one Bi adatom at the A step of Ti(0001), the step with a square microfacet by DFT-PBEsol (remark: the same calculation in r2SCAN+rVV10 missed its lab check on metal adatoms) => energy change on adsorbing a free atom at the step's foot (negative if bound) -5.036 eV
the reaction Ru(C6H6)(chd)* + O* → Ru(cyclo[CH2CHCHCHCHCH])(C6H6)* + OH* on Ru(10-15) precovered with 5.9 O per nm², 1.69 nm² cell, chd: 1,3-cyclohexadiene by rev-vdW-DF2 (remark: this method missed its lab check on clean surfaces' barriers; the barrier may be far too high, as the path may not begin at the reactant's lowest pose; the layer rearranges into a higher form than its reference, and a lower one may exist; the search may have missed a lower arrangement of the layer; the clean surface's cell may differ in width; it binds differently on the clean surface) => ΔETS relative to the clean surface (gas-phase reference for both) 1.31 eV
α-cristobalite SiO2(101) with a single-silanol surface concentration of 4.9 × 10¹⁴ cm⁻², reaction O-As(NMe2)2* + H2O → O-As(NMe2)(OH)* + HNMe2 (co-reactant's ligand exchange; following O-H* + As(NMe2)3 → O-As(NMe2)2* + HNMe2; the grafted As is bonded to one O of the surface), 1.63 nm² supercell by rev-vdW-DF2//r2SCAN+rVV10 (remark: not checked against measurements) => E_ads before reaction (negative = bound) -0.74 eV, reaction energy from separated reactants to separated products 0.13 eV, reaction energy from separated reactants to separated products at the most favorable site found -0.20 eV, energy of the adsorbed products relative to the separated reactants, prior to desorption 0.22 eV
bare Ni(111), reaction SiH2Cl2 → SiH2Cl* + Cl* (dissociative adsorption), 0.83 nm² cell by RPBE//r2SCAN+rVV10 (remark: not checked against measurements) => reaction energy relative to the separated reactants -0.73 eV
corundum (Al2O3), carbon–gallium defect pair (CO–GaAl), charge 0, spin 1, about C1 symmetry, nucleus: Al with 5 O at 1.83 to 2.06 Å and 1 C at 2.08 Å, 2.08 Å from the atom with the most spin by PBEsol on HSE06 geometries (remark: the isotropic part lacks core polarization) => ²⁷Al isotropic hyperfine coupling constant 35.7 MHz, ²⁷Al anisotropic hyperfine constant b (A∥ = a + 2b) 5.68 MHz
TiN(111) with a complete NH monolayer at the would-be N positions, O atom (in C9H21O3Ti; bonded to C and Ti; accepting an H bond from N; one of 3 alike) of the adsorbed product of the step N-H* + Ti(OiPr)4 → N-Ti(OiPr)3* + iPrOH, 1.08 nm⁻² coverage by r2SCAN+rVV10 (remark: an idealized termination; the product may have lower forms) => d(O–C) 1.41 angstrom, d(O–Ti) 1.83 angstrom, H···A contact length of the accepted hydrogen bond (D = N) 1.99 angstrom, height h above the top non-H atom of the adsorbate-free slab 2.6 angstrom
Al8Mo3 in C2/m, carbon–vacancy defect pair (C_i–Vac_Al), vacant Al 4i site, closest neighbor Al (2.68 Å), cell angle β = 101° by DFT-r2SCAN (remark: not checked against measurements) => formation energy above that of the most favorable C site, at the Al-rich extreme where the formation energy of a native defect falls to zero 2.48 eV, formation energy above that of the most favorable C site, at the Mo-rich extreme where the formation energy of a native defect falls to zero 1.44 eV, relative formation energy of C (most stable site = 0) at chemical potentials midway between the two limits 1.96 eV
bilayer of GaSe-type GaInS2 (S-In-Ga-S from the bottom) on SnS2 in AbC BccB stacking, stacking listed bottom to top, anions in uppercase, layers strained to a common in-plane lattice constant by optB86b-vdW (remark: not checked against measurements) => computed band gap 1.2 eV
polar orthorhombic (Pca21) Hf0.25Zr0.75O2 with Al on 6.25% of the cation sites and compensating vacancies on 1.56% of the O sites, stress-free, one quasi-random Zr23Hf7Al2O63 cell, uniform polarization reversal with the polar and spacer layers swapping roles by DFT (LDA) (remark: not checked against measurements) => energy barrier to polarisation reversal, ΔEb 33.2 meV per formula unit, ΔE between final and initial polarization states, E_final − E_initial, with dopants kept on their original sites 28.3 meV per formula unit, half the switched polarization along c 43.5 μC/cm²
a-InGaZnO4 with 6.9 surface OH sites per nm², band of the symmetric C-H stretch of CH3 bonded to C (3 modes per cell) at the reacting site before the step O-SiH2(NHtBu)* + H2O → O-SiH2(OH)* + tBuNH2 (earlier: SiH2(NHtBu)2 binds at O-H and loses NHtBu as tBuNH2), cell area 1.2 nm² by r2SCAN+rVV10 (remark: one small patch, and a learned potential made the glass) => average length of the stretching bonds 1.095 angstrom, longitudinal interatomic force constant (Cartesian IFC) of the bond 29.3 eV/Å²
Al2Pt in Fm-3m, magnesium substituting for aluminum (MgAl) by RPBE on r2SCAN geometries (remark: not checked against measurements) => dissolution energy of Mg with elemental bulk Mg and Al as reference states 0.47 eV
Hf0.5Zr0.5O2 (polar orthorhombic Pca2₁) doped with Sr on 3.12% of the cation sublattice and charge-balanced by vacancies on 1.56% of O sites, (001) film, -1% biaxial strain, one Zr16Hf15SrO63 SQS, lowest-barrier unconstrained switching path found, 32 f.u. by r2SCAN+rVV10 (remark: not checked against measurements) => energy barrier to polarisation reversal, ΔEb 32.8 meV per formula unit
bilayer of a-Al2O3 on top of a-SiO2, O atom (bonded to 3 Al at 1.78 to 1.88 Å; 2.5 Å from the defect's centre; 3.1 Å into the amorphous Al2O3 from the interface) at an O vacancy (charge 0; 3.7 Å into the amorphous Al2O3 from the interface) in a stack by r2SCAN ΔSCF on HSE06 geometries (remark: atoms' shifts narrowly missed their lab check; one small model of the interface) => EB(O 1s, with defect) − EB(O 1s, same atom without defect) -0.02 eV
Ge (Fd-3m) doped with 1.56 at.% substitutional V (6.8×10²⁰ cm⁻³), regularly spaced neutral dopants, constrained to the pristine r2SCAN cell, no SO coupling, CBM assigned to the L point by LAK on r2SCAN geometries (remark: not checked against measurements) => VBM energy of the doped crystal relative to the pristine VBM, after alignment at the host cores -0.080 eV, valence-band-edge spectral weight after doping 85 %, vanadium character of the valence band edge 9.7 %, VBM spin splitting (minority − majority) 0.116 eV, doping-induced conduction band edge shift (aligned at the host cores) 0.079 eV, CBM spectral weight 88 %
a-InGaZnO (In:Ga:Zn = 2:1:3), In atom (bonded to 5 O; 3.78 Å from the defect) at an O vacancy (charge +2; the missing O was bonded to 1 Ga and 3 Zn; nearest metals Zn at 2.2 Å, Ga at 2.2 Å, Zn at 2.2 Å, Zn at 2.6 Å and Ga at 3.2 Å) by HSE06 on r2SCAN geometries (remark: such values missed their lab check, which had only other elements; a learned potential made the glass; includes a lasting rearrangement of the glass) => ¹¹⁵In C_Q -164 MHz
substitutional C on an O site with added H near the amorphous SiO2/amorphous InGaZnO4 interface, d_int = 4.0 Å (in a-InGaZnO4, from interface #1) by DFT-r2SCAN (remark: one site in one model; one charge is only metastable; the passivant doesn't stay bonded at the defect; includes a wider rearrangement of the stack; an unsure charge correction; its depth differs with its charge; the same calculation in HSE06 missed its lab check) => +7/+6 CTL referenced to the VBM of amorphous InGaZnO4 3.15 eV, +5/+4 CTL referenced to the VBM of amorphous InGaZnO4 4.37 eV
NTa in P-6m2, chlorine interstitial defect (Cl_i), host N forced off its site and replaced there by Cl, exposed to 1 bar HCl + 1 bar H2, compound formation suppressed by RPBE on rescaled r2SCAN geometries (remark: not checked against measurements; the small cell strains the interstitial, raising its energy) => log10 of the chlorine solubility (atoms per host atom) at 100 °C -140.9, log10 of the chlorine solubility (atoms per host atom) at 400 °C -80.4, log10 of the chlorine solubility (atoms per host atom) at 800 °C -52.3
silicon oxycarbide (amorphous, 9 at% C, 0 at% H, model formula Si42C10O64), reaction Si-O + HBr → Si-Br + H-O of one molecule with one Si-O bond, one bond selected for low ETS, r = 1.68 Å, θ(Si–O–Si) = 125°, nearest neighbors of attacked Si: 3 O and 1 C, of leaving O: 2 Si by PBE0-D3(BJ) on r2SCAN+rVV10 geometries (remark: the glass is a bond-switching model) => computed gamma-point energy gap of the simulation cell before exposure to the molecule 7.16 eV, computed Γ–Γ gap of the periodic cell at the reactant-complex geometry 6.85 eV, computed Γ-point band gap of the cell at the transition state 5.59 eV, computed band gap Eg of the simulation cell (Γ point, product) 7.01 eV
amorphous gallium-zinc oxide (1:2 Ga:Zn), O atom (bonded to 2 Ga and 2 Zn; 3.63 Å from the defect) at an O vacancy holding one H (charge -1; as H on metal; the missing O was bonded to 1 Ga and 2 Zn; nearest metals Zn at 1.5 Å, Ga at 1.6 Å, Zn at 1.9 Å, Ga at 3.2 Å and Zn at 3.2 Å) by HSE06 on r2SCAN geometries (remark: such values missed their lab check; a learned potential made the glass; metals trap two of the electrons, and in HSE06 such forms are almost never as stable as charge +1; the sign means little, as η is near 1) => C_Q (e²qQ/h) of ¹⁷O -1.92 MHz
bixbyite O3Y2, zirconium–hydrogen defect pair (Zr_Y–H_i), charge -1, spin 1/2, on the Y site with 6 O at a mean 2.28 Å, about C1 symmetry, nucleus: H with 4 Y at 2.28 to 2.35 Å and 5 O at 2.53 to 2.60 Å, part of the defect, 4.43 Å from the atom with the most spin by PBEsol on HSE06 geometries => isotropic component of the ¹H hyperfine tensor 0.14 MHz, ¹H anisotropic hyperfine constant b (A∥ = a + 2b) 0.48 MHz, net spin within the atom's Voronoi cell 0.001 electrons
free-standing (101) slab of tetragonal (P42/nmc) ZrO2 with 6 cation layers, hkl for a 3.6 × 3.6 × 5.2 Å cell, adsorbate-free, 2 Zr → In substitution + 1 O vacancy per 45 Å² cell, In in cation layer 2 (surface = 1) by PBEsol on r2SCAN+rVV10 geometries (remark: not checked against measurements) => In solution energy with bixbyite In2O3 as the In source and monoclinic ZrO2 as the sink 0.275 eV per In, ΔE_vac(doped) − ΔE_vac(undoped) with ΔE_vac taken as dopant-side face minus far face -0.83 eV
aqueous cleavage of the Si-O bond of Si(CH2CH2CF3)(OH)2-OSiH3 (a cluster model of a low-k film or a silane's monolayer) by OH⁻, plus 3 explicit H2O, etchant conc. 1 M, proceeding associatively by ωB97M-V/C-PCM//B3LYP-D4 (remark: this method missed its lab check; the change with temperature is unreliable) => log10 of the pseudo-first-order Eyring rate constant per bond in s⁻¹ at 80 °C and 1 mol/L etchant 5.2
monoclinic O2Zr in P21/c, cobalt substituting for zirconium (CoZr), charge 0, spin 5/2, about C1 symmetry, nucleus: Co with 6 O at 1.84 to 2.15 Å, part of the defect and with the most spin by PBEsol on HSE06 geometries (remark: not checked against measurements) => e²Qq/h (⁵⁹Co) 54.9 MHz
AlIr in Pm-3m, platinum diffusion by exchange with a vacancy, substitutional on the Al site, paired with V_Al by optB86b-vdW on r2SCAN geometries (remark: not checked against measurements; may not be converged with the cell's size) => impurity–vacancy binding energy (positive if attractive) -0.28 eV
bare rutile TiO2(110), reaction Ti(SCH3)* + CH3SH(g) → Ti(SCH3)2* + H* (on O) at a top Ti atom (originally bonded to 5 O), 1.15 nm² cell by rev-vdW-DF2//r2SCAN+rVV10 (remark: not checked against measurements; a state may be metastable; sensitive to the slab's thickness) => reaction energy of the ligand uptake step -0.28 eV
NNb in P-6m2, Hf solute, chemical potentials bounded by the elemental phases or spontaneous vacancy formation, competing compounds not considered by RPBE on r2SCAN geometries (remark: the same calculation in r2SCAN missed its lab check) => equilibrium activation energy for diffusion by the Nb vacancy mechanism, relative to its most stable site (Nb-rich limit) 5.69 eV, equilibrium Ea for Nb-vacancy-assisted diffusion from the ground-state site, N-rich 3.78 eV
monoclinic HfO2 (P21/c) alloyed with Y and P at 3.12% and 3.12% of the metal sites, respectively, unstressed, disorder represented by a single Hf30YPO64 quasirandom cell by r2SCAN+rVV10 (remark: not checked against measurements) => polycrystalline bulk modulus in the Hill approximation 213 GPa, polycrystalline shear modulus in the Hill approximation 86 GPa
bixbyite In2O3 in Ia-3, Be on In's site, C2-symmetric In site, charge +3, Be relaxed off the site by PBEsol (partly with r2SCAN force constants) + T-matrix (remark: not checked against measurements; the defect's scattering is probably a little low; a charged defect's resonance can depend on the cell's size) => lowest resonant phonon-scattering frequency, sharp or broad, from the scattering phase shifts 2.2 THz
amorphous indium-zinc oxide (1:2 In:Zn), O atom (bonded to 1 In and 3 Zn; 2.92 Å from the defect) at interstitial H (charge +1; as a hydroxyl; nearest metals Zn at 2.3 Å, Zn at 2.4 Å, Zn at 2.5 Å, In at 2.6 Å and Zn at 2.7 Å) by HSE06 on r2SCAN geometries (remark: such values missed their lab check; a learned potential made the glass; includes a lasting rearrangement of the glass) => C_Q (e²qQ/h) of ¹⁷O 2.96 MHz
polar orthorhombic (Pca21) HfO2 with Al on 6.25% of the cation sites and Ta on 6.25% of the cation sites, (001) film, -2% biaxial strain, one Hf28Al2Ta2O64 SQS, lowest-barrier unconstrained switching path found, 32 f.u. by HSE06 on r2SCAN+rVV10 geometries => computed band gap (at the transition state) 5.4 eV
CH2CH(CH)O + O → CHCH(CH)O + OH reaction with all species adsorbed on Ir(100) by rev-vdW-DF2 (remark: this method missed its lab check) => activation energy relative to the separately adsorbed reactants 1.07 eV
Al3Ti in I4/mmm, carbon–vacancy defect pair (C_i–Vac_Al), Al vacancy on the 4d site, D0_22 structure by PBEsol + defect scattering theory (remark: not checked against measurements) => isotropic average of the dilute-limit defect resistivity per at.% 24.4 μΩ cm per at.%